Calculated properties

According to RPBE on rescaled r²SCAN geometries, a free-standing 1.15 nm thick (111) film of Al (Fm-3m) (5 atomic layers thick, top surface covered by an ordered fluorine overlayer at 7.3 atoms nm⁻², T = 300 K, current ∥ [1-21]) (remark: not checked against measurements) has a conductance per unit width in the ballistic limit (Fermi energy shifted by -0.2 eV) of 15.4 G₀/nm, a conductance per unit width in the ballistic limit (Fermi energy shifted by -0.1 eV) of 16.2 G₀/nm, a conductance per unit width in the ballistic limit (Fermi energy shifted by +0.1 eV) of 17.3 G₀/nm and a conductance per unit width in the ballistic limit (Fermi energy shifted by +0.2 eV) of 17.7 G₀/nm. At the HSE06 on r²SCAN geometries level, an O atom (bonded to 1 In and 3 Zn at 1.92 to 2.23 Å) in melt-quenched amorphous InGaZnO4 (quench rate 270 K/ps) (quenched structure 4, no defects) (remark: such values missed their lab check; a learned potential made the glass) shows a NQCC C_Q for ¹⁷O of -2.21 MHz. According to RPBE-D3//r²SCAN+rVV10, CH3/Si(100)-(2×1) with OH and H on opposite ends of each dimer and every OH on the same side of the row (coverage 0.85 per nm², reacted: CH4 (with H from the surface, unbound)) (remark: not checked against measurements; other products may be lower) has a reactive adsorption energy relative to the gas-phase molecule (negative = exothermic) of -1.49 eV. According to LAK on r²SCAN geometries, an O atom (bonded to 1 In, 2 Ga and 1 Zn at 1.86 to 2.26 Å) in amorphous InGaZnO_x (In/Ga/Zn molar ratio 1/3/2) (quenched structure 3, no defects) (remark: such values missed their lab check; a learned potential made the glass) has a NQCC C_Q for ¹⁷O of -2.52 MHz. At the HSE06 band edges on the r²SCAN+rVV10 line-up level, a wurtzite-phase Al0.67Sc0.33N(0001) layer between two iridium (111) contacts held at the same potential (8 cation layers thick, ordered alloy with minority cations in zigzag chains, fcc Ir strained to match the film, abrupt interfaces, single domain) (remark: this method missed its lab check) shows an electron Schottky barrier height with polarization pointing away from the interface of 1.91 eV, an electron Schottky barrier height with polarization pointing toward the interface of 2.35 eV, a hole SBH at the interface on the tail side of the polarization vector of 2.32 eV and a hole injection barrier at the electrode to which the polarization points of 1.89 eV. According to PBEsol on r²SCAN+rVV10 geometries, the anatase polymorph of TiO2 doped substitutionally with 1 Nd (for Ti) and interstitially with 1 H per 8 formula units (lowest in energy of the arrangements tried, cell shape and volume relaxed, space group P1, parent anatase cell axes with a ≤ b) (remark: not checked against measurements) has an a-axis Born effective charge averaged over the Ti atoms of 6.17 e, a mean Ti BEC along b of 5.83 e, a site-averaged BEC of Ti along c of 5.39 e, an a-axis Born effective charge averaged over the Nd atoms of 4.26 e, a mean Nd BEC along b of 3.76 e and a site-averaged BEC of Nd along c of 4.42 e. According to PBEsol on r²SCAN+rVV10 geometries, hafnium-alloyed rutile TiO2 containing 1 Hf in place of Ti per 8 formula units ((110) film clamped to the lattice of IrO2, space group Imm2, the ideal rutile cell's axes a ≤ b) (remark: this method missed its lab check; functionals give different space groups; for one orientation of the dopants) has an a-axis high-frequency permittivity ε∞ of 7.22, an ε∞ along b of 7.22 and a cc component of the high-frequency dielectric tensor ε∞ of 7.63. According to harmonic transition-state theory on rev-vdW-DF2, the reaction Rh(C2H5)(PF3)2* → Rh(PF3)2* + C2H5* on Al/Rh-terminated RhAl(110) (remark: this method missed its lab check on barriers) has a decadic logarithm of the forward rate coefficient in s⁻¹ at 200 °C of 9.6, a decadic logarithm of the forward rate coefficient in s⁻¹ at 300 °C of 10.1, a decadic logarithm of the forward rate coefficient in s⁻¹ at 400 °C of 10.5 and a log10 of the reverse rate constant in s⁻¹ at 300 °C, per site at unit coverages of 5.9. According to PBE0-D3(BJ)//ωB97X-D3(BJ), the gas-phase dissociative ionization e⁻ + PO2 → PO⁺ + O + 2 e⁻ (remark: not checked against measurements) has a 0 K thermochemical limit for the reaction of 13.75 eV. According to LAK on r²SCAN geometries, an O atom (bonded to 2 In and 1 Ga at 1.99 to 2.12 Å) in amorphous InGaZnO_x (In/Ga/Zn molar ratio 4/1/1) (quenched structure 1, no defects) (remark: such values missed their lab check; a learned potential made the glass) has a NQCC C_Q for ¹⁷O of 3.65 MHz. At the r²SCAN+rVV10 level, the reaction O-SiMe2(NMe2)* + O3 → O-SiMe2(NMeCH2-OOOH)* (oxidant's insertion; following O-H* + SiMe2(NMe2)2 → O-SiMe2(NMe2)* + HNMe2; the grafted Si is bonded to one O of the surface) on α-cristobalite SiO2(101) with 4.9 single silanols per nm² (1.63 nm² cell) (remark: the surface has already gained unpaired spins) shows a ZPE(TS) − ZPE(adsorbed state) of -0.08 eV and a ZPE correction to the adsorption energy of the unreacted adsorbed state of 0.00 eV. According to r2SCAN meta-GGA, a threefold-coordinated C atom with one dangling bond and three Si neighbours, near the interface between Al2O3 and 4H-SiC(0001) (0.9 Å into the 4H-SiC from interface 2, the C face, (000-1), of 4H-SiC against Al2O3, total charge 0, reaction: C• + H2 → C-H + H) (remark: one path at one site in one model; the released atom ends up bonded, not free; the start is hardly a minimum; the same calculation in HSE06 missed its lab check) has an Ea,fwd of 0.02 eV.